First-principles data

PBE predicts that ordered AlP0.5As0.5 (R3m) (-2.4% biaxial strain in the (0001) plane) has a lowest zone-centre optic mode frequency (negative when imaginary) of 87.24 cm^-1 and a one-third of the trace of the high-frequency dielectric tensor of 8.719.

SevenNet-l3i5 (machine-learned potential) predicts that ordered Ta0.5Nb0.5P (Imm2) (+1.6% biaxial strain in the (001) plane, other dimensions held) has a lowest zone-centre optic mode frequency (negative when imaginary) of 123.8 cm^-1.

PET-OMat-S (machine-learned potential) predicts that GaAl3Sb2As2 (Pm) (+2% uniaxial strain along [010], other dimensions held) has a lowest zone-centre optic mode frequency (negative when imaginary) of 53.91 cm^-1.

Measurements on PbTiO3 (P4mm) find an electronic permittivity of 6.25. PBEsol predicts that cubic perovskite PbTiO3 has a lowest zone-centre optic mode frequency (negative when imaginary) of -147.0 cm^-1 and a one-third of the trace of the high-frequency dielectric tensor of 8.634.